Relaxed structures from a DFT study of these cases:
- Mo(CO)6 adsorbed on hydroxylated hexagonal La2O3(0001), with 10.0 OH per nm²
- the reaction Mo(CO)6 → MoC6O6* (in which the surface's O-H bond parts) on hydroxylated hexagonal La2O3(0001), with 10.0 OH per nm²
- the reaction Mo(CO)6 → Mo(CO)5* + CO on hydroxylated hexagonal La2O3(0001), with 10.0 OH per nm²

They can include metastable forms and reference structures, such as a clean host or a free molecule. Learned potentials proposed many of the starting structures, and made any amorphous part.

A slab (C6H12La36MoO66), relaxed in r2SCAN+rVV10 with the first 45 atoms held:
121
Lattice="11.7859 0 0 -5.893 10.2069 0 0 0 32.5" pbc="T T F"
O 1.963 1.134 6
O 5.892 1.134 6
O 9.82 1.134 6
O -0.001 4.536 6
O 3.927 4.536 6
O 7.856 4.536 6
O -1.966 7.938 6
O 1.963 7.938 6
O 5.892 7.938 6
La -0.001 2.267 6.603
La 3.928 2.267 6.603
La 7.856 2.267 6.603
La -1.965 5.67 6.603
La 1.963 5.67 6.603
La 5.892 5.67 6.603
La -3.93 9.072 6.603
La -0.001 9.072 6.603
La 3.928 9.072 6.603
O 3.926 0 8.106
O 7.855 0 8.106
O 11.784 0 8.106
O 1.962 3.402 8.106
O 5.891 3.402 8.106
O 9.82 3.402 8.106
O -0.002 6.805 8.106
O 3.926 6.805 8.106
O 7.855 6.805 8.106
La 1.96 1.131 9.585
La 5.888 1.131 9.585
La 9.817 1.131 9.585
La -0.005 4.533 9.585
La 3.924 4.533 9.585
La 7.853 4.533 9.585
La -1.969 7.936 9.585
La 1.96 7.936 9.585
La 5.888 7.936 9.585
O -0.004 2.265 10.241
O 3.924 2.265 10.241
O 7.853 2.265 10.241
O -1.968 5.668 10.241
O 1.96 5.668 10.241
O 5.889 5.668 10.241
O -3.933 9.07 10.241
O -0.004 9.07 10.241
O 3.924 9.07 10.241
O 5.878 1.017 12.031
O 1.904 1.174 12.045
O 9.876 1.186 12.029
O 5.899 7.939 11.953
O 3.974 4.586 12.071
O 7.778 4.572 12.082
O -1.933 7.887 12.12
O 1.925 7.883 12.168
O 0.008 4.572 12.259
La 3.916 2.244 12.67
La 7.844 2.221 12.661
La -2.062 5.63 12.748
La 5.88 5.788 12.738
La -0.013 9.037 12.672
La -3.978 9.095 12.75
La 4.004 9.119 12.712
La -0.003 2.245 12.783
La 2.055 5.612 12.813
O 5.889 2.78 14.18
O 5.931 9.954 14.17
O 9.173 3.231 14.315
O 2.556 3.287 14.321
O -4.068 7.166 14.301
O 4.046 7.285 14.287
O 3.683 0.181 14.387
O 8.14 0.175 14.415
H 5.838 3.65 14.657
O -1.695 5.834 15.103
O 0.029 8.593 15.093
O 5.824 5.17 15.219
O -0.034 2.439 15.291
O 1.712 5.88 15.281
La 5.809 0.742 15.627
La 1.987 1.384 15.726
La 9.735 1.416 15.765
La 8.038 4.692 15.793
La 5.91 7.809 15.782
La 2.244 8.081 15.767
La 3.695 4.616 16.011
La -2.092 7.985 15.972
La -0.046 4.654 16.235
O 4.191 2.285 16.622
O 7.319 2.501 16.814
O -4.243 9.424 16.774
O 4.248 9.459 16.778
O 7.819 6.641 17.224
O 4.006 6.709 17.172
O -1.95 3.495 17.264
O 1.794 3.489 17.387
O -1.381 9.866 17.422
H 4.187 1.921 17.516
O 7.57 0.504 17.624
O -0.703 6.673 17.691
H -3.981 9.327 17.696
H 4.079 9.341 17.719
C 7.412 1.756 17.886
H 9.437 3.356 18.131
H 3.797 6.852 18.1
H 0.553 7.538 18.141
H 7.862 6.59 18.183
O 1.451 8.007 18.214
H 2.059 3.374 18.304
H -1.031 9.648 18.29
H 1.3 8.943 18.423
H -1.178 6.431 18.494
O 4.768 4.196 18.804
C 5.63 3.593 19.29
C 8.241 4.3 19.855
O -3.03 5.335 19.889
Mo 7.213 2.559 19.977
O 9.902 0.846 20.089
C 8.941 1.469 20.156
C 6.061 0.9 20.318
O -0.483 10.182 20.513
C 6.962 3.041 21.934
O 6.81 3.289 23.044

A slab (C6H12La36MoO66), relaxed in r2SCAN+rVV10 with the first 45 atoms held:
121
Lattice="11.7859 0 0 -5.893 10.2069 0 0 0 32.5" pbc="T T F"
O 1.963 1.134 6
O 5.892 1.134 6
O 9.82 1.134 6
O -0.001 4.536 6
O 3.927 4.536 6
O 7.856 4.536 6
O -1.966 7.938 6
O 1.963 7.938 6
O 5.892 7.938 6
La -0.001 2.267 6.603
La 3.928 2.267 6.603
La 7.856 2.267 6.603
La -1.965 5.67 6.603
La 1.963 5.67 6.603
La 5.892 5.67 6.603
La -3.93 9.072 6.603
La -0.001 9.072 6.603
La 3.928 9.072 6.603
O 3.926 0 8.106
O 7.855 0 8.106
O 11.784 0 8.106
O 1.962 3.402 8.106
O 5.891 3.402 8.106
O 9.82 3.402 8.106
O -0.002 6.805 8.106
O 3.926 6.805 8.106
O 7.855 6.805 8.106
La 1.96 1.131 9.585
La 5.888 1.131 9.585
La 9.817 1.131 9.585
La -0.005 4.533 9.585
La 3.924 4.533 9.585
La 7.853 4.533 9.585
La -1.969 7.936 9.585
La 1.96 7.936 9.585
La 5.888 7.936 9.585
O -0.004 2.265 10.241
O 3.924 2.265 10.241
O 7.853 2.265 10.241
O -1.968 5.668 10.241
O 1.96 5.668 10.241
O 5.889 5.668 10.241
O -3.933 9.07 10.241
O -0.004 9.07 10.241
O 3.924 9.07 10.241
O 5.877 1.047 12.016
O 1.89 1.159 12.041
O 9.889 1.181 12.044
O 5.887 7.935 11.962
O 3.973 4.57 12.105
O 7.777 4.572 12.081
O -1.915 7.879 12.116
O 1.944 7.906 12.128
O 0.002 4.562 12.265
La 3.903 2.217 12.679
La 7.85 2.221 12.686
La -2.065 5.632 12.746
La 5.885 5.783 12.736
La -3.96 9.072 12.744
La 0 9.069 12.659
La 3.988 9.113 12.748
La -0.003 2.25 12.795
La 2.049 5.647 12.759
O 5.842 2.782 14.207
O 6.044 9.863 14.248
O 2.479 3.183 14.337
O 9.184 3.263 14.339
O -4.041 7.132 14.309
O 4.056 7.301 14.318
O 3.631 0.131 14.402
O 8.149 0.247 14.401
H 5.876 3.654 14.676
O 0.043 8.664 14.993
O 1.764 5.809 15.146
O -1.655 5.856 15.107
O 5.842 5.191 15.24
O -0.105 2.35 15.335
La 5.879 0.77 15.747
La 1.918 1.268 15.689
La 5.897 7.824 15.742
La 8.068 4.733 15.806
La 9.626 1.426 15.861
La 3.695 4.567 15.891
La -1.996 8.005 15.921
La 2.109 8.007 15.914
La 0.016 4.626 16.13
O 4.134 2.214 16.707
O 7.415 2.484 16.692
O 4.311 9.439 16.769
O -4.103 9.384 16.896
O 3.882 6.624 17.232
O -3.831 6.639 17.341
O 0.065 6.868 17.276
O 1.85 3.539 17.417
O -1.911 3.683 17.37
O 1.6 9.912 17.422
H 3.922 2.243 17.644
H 7.495 2.153 17.593
H 3.904 9.366 17.64
O -1.148 9.648 17.559
H -4.082 8.908 17.731
H 0.819 9.707 17.961
H -1.881 10.08 18.005
H -0.041 7.292 18.132
H 3.923 6.67 18.19
H -2.102 3.763 18.306
H -3.704 6.585 18.292
H 1.842 3.517 18.377
O 5.567 4.253 18.491
C 6.238 3.711 19.242
O 9.556 1.179 19.299
C 8.706 1.788 19.756
O 5.304 0.368 20.723
C 8.529 4.51 20.737
O -2.585 5.432 20.657
C 6.022 1.251 20.752
Mo 7.294 2.877 20.801
C 6.002 3.878 22.033
C 8.195 2.179 22.506
O 5.297 4.427 22.743
O 8.672 1.81 23.475

A slab (C6H12La36MoO66), relaxed in r2SCAN+rVV10 with the first 45 atoms held:
121
Lattice="11.7859 0 0 -5.893 10.2069 0 0 0 32.5" pbc="T T F"
O 1.963 1.134 6
O 5.892 1.134 6
O 9.82 1.134 6
O -0.001 4.536 6
O 3.927 4.536 6
O 7.856 4.536 6
O -1.966 7.938 6
O 1.963 7.938 6
O 5.892 7.938 6
La -0.001 2.267 6.603
La 3.928 2.267 6.603
La 7.856 2.267 6.603
La -1.965 5.67 6.603
La 1.963 5.67 6.603
La 5.892 5.67 6.603
La -3.93 9.072 6.603
La -0.001 9.072 6.603
La 3.928 9.072 6.603
O 3.926 0 8.106
O 7.855 0 8.106
O 11.784 0 8.106
O 1.962 3.402 8.106
O 5.891 3.402 8.106
O 9.82 3.402 8.106
O -0.002 6.805 8.106
O 3.926 6.805 8.106
O 7.855 6.805 8.106
La 1.96 1.131 9.585
La 5.888 1.131 9.585
La 9.817 1.131 9.585
La -0.005 4.533 9.585
La 3.924 4.533 9.585
La 7.853 4.533 9.585
La -1.969 7.936 9.585
La 1.96 7.936 9.585
La 5.888 7.936 9.585
O -0.004 2.265 10.241
O 3.924 2.265 10.241
O 7.853 2.265 10.241
O -1.968 5.668 10.241
O 1.96 5.668 10.241
O 5.889 5.668 10.241
O -3.933 9.07 10.241
O -0.004 9.07 10.241
O 3.924 9.07 10.241
O 5.887 1.04 12.028
O 1.904 1.164 12.04
O 5.888 7.94 11.951
O 9.877 1.18 12.057
O 3.988 4.57 12.079
O 7.776 4.566 12.072
O -1.928 7.884 12.119
O 1.933 7.905 12.15
O -0.007 4.565 12.282
La 3.913 2.23 12.675
La 7.853 2.229 12.689
La 5.888 5.79 12.742
La -3.974 9.08 12.748
La -0.013 9.057 12.658
La 4 9.107 12.741
La 0.007 2.239 12.79
La -2.082 5.633 12.763
La 2.061 5.627 12.758
O 5.878 2.785 14.226
O 5.991 9.873 14.204
O 2.535 3.222 14.331
O -4.078 7.148 14.277
O 4.058 7.279 14.285
O 3.694 0.211 14.417
O 9.131 3.271 14.371
O 8.087 0.252 14.501
H 5.856 3.675 14.676
O 0.001 8.68 15.024
O 1.752 5.826 15.129
O -1.723 5.862 15.123
O 5.831 5.169 15.247
O -0.059 2.374 15.279
La 5.836 0.785 15.658
La 1.966 1.345 15.733
La 5.896 7.823 15.744
La 2.113 7.981 15.845
La 9.702 1.435 15.865
La 8.036 4.695 15.875
La 3.689 4.59 15.952
La -2.026 7.986 15.978
La -0.008 4.641 16.119
O 4.163 2.236 16.694
O 4.201 9.407 16.718
O -4.152 9.418 16.849
O 7.328 2.4 16.996
O 3.862 6.701 17.172
O -0.037 6.843 17.244
O 1.769 3.487 17.35
O -1.921 3.697 17.283
O 7.865 6.69 17.256
O -1.114 9.699 17.555
H 4.228 2.205 17.653
H -4.117 9.077 17.748
H 4.067 9.303 17.666
O 1.36 9.342 17.84
H 0.357 9.45 17.97
H 3.903 6.627 18.129
C 7.749 2.134 18.225
H 9.739 3.453 18.204
H 7.958 6.588 18.209
H 0.036 7.125 18.16
O 8.727 1.317 18.289
H 2.022 3.435 18.276
H -1.624 10.069 18.279
H 1.849 10.075 18.26
O 4.458 4.439 18.717
C 5.395 3.942 19.205
C 8.074 4.623 20.011
O -3.077 5.584 19.985
Mo 6.867 2.986 20.121
O 4.723 0.642 20.338
C 5.547 1.442 20.252
C 8.345 1.867 21.078
O 9.14 1.245 21.608
C 6.195 3.666 21.906
O 5.8 4.062 22.908

A slab (C6H12La36MoO66), relaxed in r2SCAN+rVV10 with the first 45 atoms held:
121
Lattice="11.7859 0 0 -5.893 10.2069 0 0 0 32.5" pbc="T T F"
O 1.963 1.134 6
O 5.892 1.134 6
O 9.82 1.134 6
O -0.001 4.536 6
O 3.927 4.536 6
O 7.856 4.536 6
O -1.966 7.938 6
O 1.963 7.938 6
O 5.892 7.938 6
La -0.001 2.267 6.603
La 3.928 2.267 6.603
La 7.856 2.267 6.603
La -1.965 5.67 6.603
La 1.963 5.67 6.603
La 5.892 5.67 6.603
La -3.93 9.072 6.603
La -0.001 9.072 6.603
La 3.928 9.072 6.603
O 3.926 0 8.106
O 7.855 0 8.106
O 11.784 0 8.106
O 1.962 3.402 8.106
O 5.891 3.402 8.106
O 9.82 3.402 8.106
O -0.002 6.805 8.106
O 3.926 6.805 8.106
O 7.855 6.805 8.106
La 1.96 1.131 9.585
La 5.888 1.131 9.585
La 9.817 1.131 9.585
La -0.005 4.533 9.585
La 3.924 4.533 9.585
La 7.853 4.533 9.585
La -1.969 7.936 9.585
La 1.96 7.936 9.585
La 5.888 7.936 9.585
O -0.004 2.265 10.241
O 3.924 2.265 10.241
O 7.853 2.265 10.241
O -1.968 5.668 10.241
O 1.96 5.668 10.241
O 5.889 5.668 10.241
O -3.933 9.07 10.241
O -0.004 9.07 10.241
O 3.924 9.07 10.241
O 1.89 1.15 12.036
O 5.879 1.052 12.013
O 9.89 1.187 12.047
O 5.887 7.932 11.962
O 3.969 4.567 12.114
O 7.777 4.575 12.076
O -1.911 7.878 12.121
O 1.944 7.91 12.124
O -0.001 4.558 12.263
La 3.899 2.209 12.681
La 7.85 2.226 12.687
La -2.064 5.631 12.748
La 2.041 5.652 12.748
La 5.884 5.781 12.736
La -3.96 9.067 12.748
La 0.003 9.076 12.657
La 3.99 9.117 12.747
La 0.007 2.245 12.802
O 5.834 2.788 14.208
O 6.039 9.849 14.243
O 2.46 3.149 14.33
O -4.04 7.131 14.316
O 4.047 7.297 14.31
O 3.634 0.127 14.417
O 8.138 0.27 14.394
O 9.164 3.279 14.355
H 5.881 3.657 14.682
O 0.058 8.671 14.986
O 1.748 5.792 15.129
O -1.655 5.861 15.117
O 5.845 5.196 15.244
O -0.12 2.328 15.34
La 1.911 1.26 15.717
La 5.884 7.827 15.737
La 5.893 0.784 15.76
La 8.064 4.754 15.816
La 9.596 1.432 15.872
La 3.679 4.554 15.857
La -1.969 8.018 15.91
La 2.106 7.986 15.908
La 0.003 4.609 16.137
O 4.145 2.237 16.716
O 7.38 2.532 16.73
O 4.326 9.448 16.772
O -4.078 9.383 16.929
O 3.889 6.587 17.212
O 0.097 6.88 17.246
O 1.82 3.541 17.373
O -1.919 3.661 17.394
O -3.834 6.705 17.367
O 1.665 9.928 17.392
H -4.033 8.7 17.611
H 3.866 9.377 17.617
O -1.139 9.672 17.563
H 4.046 2.191 17.671
H 7.483 2.273 17.652
H -1.943 10.093 17.88
H 0.937 9.776 18.01
H -0.011 7.24 18.131
H 3.947 6.734 18.159
H 1.994 3.388 18.303
H 9.676 3.639 18.334
H 8.025 6.428 18.284
O 5.593 8.074 19.419
O 2.701 1.35 19.467
O -1.659 7.182 19.896
C 2.471 0.431 20.109
C 6.455 8.425 20.08
C -2.435 7.873 20.366
Mo -3.825 9.049 21.33
C -5.186 10.203 22.344
C -4.228 7.464 22.578
C -2.342 9.691 22.599
O -0.045 0.646 22.906
O 7.335 6.58 23.265
O -1.517 10.055 23.298

A slab (C6H12La36MoO66), relaxed in r2SCAN+rVV10 with the first 45 atoms held:
121
Lattice="11.7859 0 0 -5.893 10.2069 0 0 0 32.5" pbc="T T F"
O 1.963 1.134 6
O 5.892 1.134 6
O 9.82 1.134 6
O -0.001 4.536 6
O 3.927 4.536 6
O 7.856 4.536 6
O -1.966 7.938 6
O 1.963 7.938 6
O 5.892 7.938 6
La -0.001 2.267 6.603
La 3.928 2.267 6.603
La 7.856 2.267 6.603
La -1.965 5.67 6.603
La 1.963 5.67 6.603
La 5.892 5.67 6.603
La -3.93 9.072 6.603
La -0.001 9.072 6.603
La 3.928 9.072 6.603
O 3.926 0 8.106
O 7.855 0 8.106
O 11.784 0 8.106
O 1.962 3.402 8.106
O 5.891 3.402 8.106
O 9.82 3.402 8.106
O -0.002 6.805 8.106
O 3.926 6.805 8.106
O 7.855 6.805 8.106
La 1.96 1.131 9.585
La 5.888 1.131 9.585
La 9.817 1.131 9.585
La -0.005 4.533 9.585
La 3.924 4.533 9.585
La 7.853 4.533 9.585
La -1.969 7.936 9.585
La 1.96 7.936 9.585
La 5.888 7.936 9.585
O -0.004 2.265 10.241
O 3.924 2.265 10.241
O 7.853 2.265 10.241
O -1.968 5.668 10.241
O 1.96 5.668 10.241
O 5.889 5.668 10.241
O -3.933 9.07 10.241
O -0.004 9.07 10.241
O 3.924 9.07 10.241
O 5.88 1.02 12.035
O 1.906 1.153 12.027
O 9.877 1.183 12.049
O 5.887 7.951 11.971
O 3.979 4.573 12.094
O 7.772 4.567 12.065
O -1.925 7.881 12.14
O 1.942 7.893 12.143
O 0.001 4.591 12.228
La 3.903 2.21 12.692
La 7.841 2.22 12.664
La 0.015 2.269 12.742
La 5.894 5.788 12.727
La 0 9.044 12.679
La -2.076 5.622 12.763
La 2.051 5.627 12.76
La -3.963 9.087 12.766
La 3.984 9.119 12.754
O 5.864 2.775 14.218
O 2.558 3.201 14.346
O 9.159 3.275 14.295
O -4.097 7.136 14.276
O 5.999 9.934 14.285
O 3.655 0.168 14.445
O 8.159 0.193 14.446
O 4.055 7.363 14.369
H 5.861 3.675 14.651
O -0.053 2.526 15.141
O -1.7 5.853 15.137
O 0.059 8.685 15.065
O 5.826 5.164 15.215
O 1.77 5.829 15.157
La 5.847 0.799 15.689
La 9.767 1.459 15.725
La 1.829 1.302 15.774
La 8.047 4.651 15.842
La 5.936 7.761 15.753
La 3.686 4.523 15.925
La 2.144 7.965 15.923
La -1.993 7.979 16.004
La 0.004 4.664 16.186
O 7.49 2.322 16.717
O 4.168 2.207 16.776
O -3.988 9.294 16.812
O 4.187 9.416 17.058
O 3.973 6.59 17.194
O 7.888 6.568 17.247
O -1.912 3.617 17.296
O 0.061 6.881 17.295
O 1.816 3.489 17.371
O -0.25 0.793 17.487
H 4.039 2.217 17.729
H 7.603 2.283 17.673
O -1.076 9.646 17.654
O 1.355 9.658 17.733
H -4.182 9.207 17.751
C 4.896 10.071 17.949
H 0.343 9.605 17.984
H 3.961 6.804 18.131
H 9.716 3.415 18.223
H 7.802 6.688 18.197
H 0.09 7.162 18.214
H 1.759 3.27 18.306
H -1.672 10.1 18.253
H 1.904 9.906 18.484
O 8.577 1.979 19.718
C 9.298 1.105 19.958
O 6.919 7.5 19.952
O 2.457 7.557 19.979
C 3.261 8.381 20.044
C 6.109 8.315 20.06
Mo 4.717 9.788 20.181
C 0.361 0.933 20.266
O 1.237 1.675 20.256
C 4.579 9.717 22.205
O 4.497 9.694 23.35

A slab (C6H12La36MoO66), relaxed in r2SCAN+rVV10 with the first 45 atoms held:
121
Lattice="11.7859 0 0 -5.893 10.2069 0 0 0 32.5" pbc="T T F"
O 1.963 1.134 6
O 5.892 1.134 6
O 9.82 1.134 6
O -0.001 4.536 6
O 3.927 4.536 6
O 7.856 4.536 6
O -1.966 7.938 6
O 1.963 7.938 6
O 5.892 7.938 6
La -0.001 2.267 6.603
La 3.928 2.267 6.603
La 7.856 2.267 6.603
La -1.965 5.67 6.603
La 1.963 5.67 6.603
La 5.892 5.67 6.603
La -3.93 9.072 6.603
La -0.001 9.072 6.603
La 3.928 9.072 6.603
O 3.926 0 8.106
O 7.855 0 8.106
O 11.784 0 8.106
O 1.962 3.402 8.106
O 5.891 3.402 8.106
O 9.82 3.402 8.106
O -0.002 6.805 8.106
O 3.926 6.805 8.106
O 7.855 6.805 8.106
La 1.96 1.131 9.585
La 5.888 1.131 9.585
La 9.817 1.131 9.585
La -0.005 4.533 9.585
La 3.924 4.533 9.585
La 7.853 4.533 9.585
La -1.969 7.936 9.585
La 1.96 7.936 9.585
La 5.888 7.936 9.585
O -0.004 2.265 10.241
O 3.924 2.265 10.241
O 7.853 2.265 10.241
O -1.968 5.668 10.241
O 1.96 5.668 10.241
O 5.889 5.668 10.241
O -3.933 9.07 10.241
O -0.004 9.07 10.241
O 3.924 9.07 10.241
O 5.882 1.045 12.011
O 1.893 1.165 12.041
O 9.888 1.178 12.047
O 5.888 7.937 11.961
O 3.981 4.57 12.101
O 7.784 4.571 12.081
O -1.921 7.88 12.123
O 1.939 7.9 12.13
O -0.01 4.566 12.258
La 3.913 2.216 12.676
La 7.85 2.22 12.683
La 2.044 5.638 12.748
La 5.89 5.786 12.736
La -3.965 9.08 12.747
La -0.002 9.068 12.66
La 3.985 9.107 12.746
La -0.001 2.253 12.786
La -2.073 5.634 12.766
O 5.86 2.765 14.216
O 5.992 9.88 14.244
O 2.497 3.204 14.317
O 9.17 3.25 14.349
O -4.044 7.174 14.308
O 4.051 7.262 14.315
O 3.626 0.152 14.403
O 8.149 0.208 14.395
H 5.881 3.645 14.672
O 0.019 8.658 14.995
O 1.721 5.812 15.132
O 5.863 5.182 15.228
O -1.7 5.83 15.153
O -0.074 2.38 15.32
La 1.946 1.308 15.689
La 5.901 7.826 15.746
La 5.891 0.761 15.761
La 9.674 1.393 15.816
La 3.692 4.607 15.848
La 8.053 4.673 15.868
La -2.019 7.999 15.938
La 2.097 8 15.882
La -0.001 4.636 16.169
O 4.162 2.262 16.673
O 7.458 2.42 16.743
O 4.337 9.44 16.815
O -4.099 9.399 16.859
O 3.873 6.615 17.232
O 7.921 6.651 17.307
O 0.058 6.88 17.288
O -1.87 3.584 17.4
O 1.894 3.582 17.418
O 1.641 9.879 17.417
H 7.575 2.024 17.615
H 3.94 2.293 17.608
H 3.812 9.387 17.624
O -1.161 9.679 17.572
H -4.128 9.053 17.755
H -1.947 10.091 17.938
H 0.909 9.701 18.024
H -0.027 7.327 18.135
H 3.866 6.764 18.181
H 9.638 3.515 18.316
H 7.913 6.596 18.266
H 1.825 3.604 18.376
O 5.819 4.405 18.421
C 5.376 3.772 19.263
O 2.431 0.999 19.479
C 3.242 1.655 19.948
O 6.773 0.413 20.508
C 6.019 1.255 20.642
Mo 4.656 2.785 20.916
C 3.281 4.293 21.122
O 2.511 5.132 21.205
C 6.036 3.839 22.01
O 6.8 4.417 22.63
C 4.027 1.937 22.676
O 3.691 1.486 23.669

A slab (H12La36O60), relaxed in r2SCAN+rVV10 with the first 45 atoms held:
108
Lattice="11.7859 0 0 -5.893 10.2069 0 0 0 32.5" pbc="T T F"
O 1.963 1.134 6
O 5.892 1.134 6
O 9.82 1.134 6
O -0.001 4.536 6
O 3.927 4.536 6
O 7.856 4.536 6
O -1.966 7.938 6
O 1.963 7.938 6
O 5.892 7.938 6
La -0.001 2.267 6.603
La 3.928 2.267 6.603
La 7.856 2.267 6.603
La -1.965 5.67 6.603
La 1.963 5.67 6.603
La 5.892 5.67 6.603
La -3.93 9.072 6.603
La -0.001 9.072 6.603
La 3.928 9.072 6.603
O 3.926 0 8.106
O 7.855 0 8.106
O 11.784 0 8.106
O 1.962 3.402 8.106
O 5.891 3.402 8.106
O 9.82 3.402 8.106
O -0.002 6.805 8.106
O 3.926 6.805 8.106
O 7.855 6.805 8.106
La 1.96 1.131 9.585
La 5.888 1.131 9.585
La 9.817 1.131 9.585
La -0.005 4.533 9.585
La 3.924 4.533 9.585
La 7.853 4.533 9.585
La -1.969 7.936 9.585
La 1.96 7.936 9.585
La 5.888 7.936 9.585
O -0.004 2.265 10.241
O 3.924 2.265 10.241
O 7.853 2.265 10.241
O -1.968 5.668 10.241
O 1.96 5.668 10.241
O 5.889 5.668 10.241
O -3.933 9.07 10.241
O -0.004 9.07 10.241
O 3.924 9.07 10.241
O 5.88 1.049 12.01
O 1.891 1.158 12.04
O 9.89 1.18 12.045
O 5.885 7.934 11.962
O 3.973 4.569 12.107
O 7.781 4.574 12.081
O -1.915 7.88 12.12
O 1.942 7.905 12.13
O -0.002 4.562 12.259
La 3.905 2.211 12.677
La 7.851 2.222 12.684
La 5.887 5.782 12.737
La -3.961 9.073 12.747
La 0.001 9.073 12.66
La 3.988 9.113 12.747
La 0 2.249 12.797
La -2.066 5.634 12.753
La 2.043 5.645 12.751
O 5.848 2.778 14.207
O 6.031 9.86 14.245
O 2.484 3.175 14.329
O 9.175 3.262 14.345
O -4.043 7.139 14.306
O 4.043 7.289 14.321
O 3.634 0.138 14.41
O 8.143 0.248 14.393
H 5.876 3.649 14.677
O 0.044 8.666 14.993
O 1.736 5.798 15.14
O -1.668 5.853 15.127
O 5.843 5.191 15.237
O -0.103 2.353 15.332
La 1.926 1.284 15.701
La 5.897 7.828 15.743
La 5.895 0.775 15.759
La 8.06 4.726 15.818
La 9.623 1.42 15.857
La 3.682 4.573 15.863
La -1.994 8.012 15.926
La 2.106 7.991 15.893
La -0.003 4.622 16.159
O 4.158 2.248 16.712
O 7.399 2.503 16.729
O 4.339 9.446 16.79
O -4.082 9.397 16.898
O 3.893 6.598 17.235
O 7.922 6.663 17.323
O 0.063 6.88 17.278
O 1.837 3.538 17.394
O -1.909 3.629 17.388
O 1.673 9.909 17.397
H 7.508 2.223 17.644
H 3.833 9.391 17.611
O -1.131 9.67 17.559
H 4.052 2.223 17.667
H -4.087 8.9 17.721
H 0.935 9.757 18.006
H -1.893 10.082 17.977
H -0.03 7.337 18.119
H 3.882 6.724 18.187
H 1.939 3.457 18.345
H 9.647 3.618 18.32
H 7.968 6.552 18.277

A slab (C5H12La36MoO65), relaxed in r2SCAN+rVV10 with the first 45 atoms held:
119
Lattice="11.7859 0 0 -5.893 10.2069 0 0 0 32.5" pbc="T T F"
O 1.963 1.134 6
O 5.892 1.134 6
O 9.82 1.134 6
O -0.001 4.536 6
O 3.927 4.536 6
O 7.856 4.536 6
O -1.966 7.938 6
O 1.963 7.938 6
O 5.892 7.938 6
La -0.001 2.267 6.603
La 3.928 2.267 6.603
La 7.856 2.267 6.603
La -1.965 5.67 6.603
La 1.963 5.67 6.603
La 5.892 5.67 6.603
La -3.93 9.072 6.603
La -0.001 9.072 6.603
La 3.928 9.072 6.603
O 3.926 0 8.106
O 7.855 0 8.106
O 11.784 0 8.106
O 1.962 3.402 8.106
O 5.891 3.402 8.106
O 9.82 3.402 8.106
O -0.002 6.805 8.106
O 3.926 6.805 8.106
O 7.855 6.805 8.106
La 1.96 1.131 9.585
La 5.888 1.131 9.585
La 9.817 1.131 9.585
La -0.005 4.533 9.585
La 3.924 4.533 9.585
La 7.853 4.533 9.585
La -1.969 7.936 9.585
La 1.96 7.936 9.585
La 5.888 7.936 9.585
O -0.004 2.265 10.241
O 3.924 2.265 10.241
O 7.853 2.265 10.241
O -1.968 5.668 10.241
O 1.96 5.668 10.241
O 5.889 5.668 10.241
O -3.933 9.07 10.241
O -0.004 9.07 10.241
O 3.924 9.07 10.241
O 5.892 1.044 12.023
O 1.892 1.171 12.04
O 9.883 1.165 12.041
O 5.891 7.93 11.956
O 3.992 4.569 12.086
O 7.797 4.572 12.092
O -1.938 7.902 12.131
O 1.915 7.896 12.124
O -0.005 4.561 12.271
La 3.914 2.221 12.678
La 7.869 2.223 12.676
La 2.056 5.642 12.742
La 5.888 5.781 12.731
La -0.007 9.067 12.665
La 3.974 9.088 12.749
La -0.004 2.238 12.802
La -2.057 5.641 12.753
La -3.997 9.102 12.751
O 5.901 2.803 14.193
O 5.832 9.856 14.199
O 2.546 3.24 14.333
O 9.271 3.223 14.324
O 4.044 7.167 14.286
O -4.04 7.257 14.329
O 3.648 0.246 14.422
O 8.124 0.205 14.431
H 5.904 3.673 14.671
O -0.026 8.692 15.03
O -1.721 5.843 15.131
O 1.685 5.865 15.109
O 5.92 5.194 15.239
O 0.039 2.335 15.332
La 5.896 0.814 15.708
La 5.874 7.812 15.74
La 2.094 1.404 15.834
La 9.779 1.362 15.767
La 3.711 4.692 15.811
La 8.095 4.636 15.869
La -2.092 8.006 15.915
La 2.037 8 15.933
La 0.004 4.624 16.111
O 7.559 2.318 16.71
O 4.319 2.432 16.717
O -4.288 9.425 16.809
O 4.132 9.372 16.784
O -1.876 3.634 17.343
O 3.871 6.616 17.26
O 7.906 6.644 17.27
O 0.006 6.868 17.275
O 1.882 3.604 17.358
O -1.401 9.786 17.47
O 1.249 9.671 17.615
H 7.661 2.167 17.657
H 4.327 2.425 17.68
H -4.119 9.149 17.715
H 4.003 9.172 17.717
H 0.302 9.429 17.73
H 3.891 6.632 18.221
H 7.919 6.606 18.231
H -0.025 7.048 18.219
H -1.895 3.45 18.285
H 2.053 3.609 18.303
H -1.753 10.166 18.277
C 9.339 0.889 19.419
O 10.358 1.43 19.356
C 6.409 1.511 19.727
O 5.686 2.404 19.787
Mo 1.732 10.071 19.757
C 2.863 8.398 20.013
O 3.507 7.48 20.274
C 0.097 8.961 20.323
O -0.785 8.343 20.712
C 7.957 0.243 21.666
O 8.15 0.469 22.78
